First-principles data

Cl at the Σ11 (113)[11̄0] STGB in fcc Rh, 1.19 solute atoms per nm²; RPBE (remark: the same calculation in r2SCAN missed its lab check); E_seg at the most stable site (reference: most stable site in bulk Rh, negative = bound) -0.74 eV